DFT results

formula; space group; functional; remark; CaTaN₂–NaTaN₂ mixing energy (R3̄m endmembers as reference) [meV/atom]
NaCa₃Ta₄N₈; R3̄m; BEEF-vdW; doubtful: it includes the strain energy of another functional's geometry; -5.147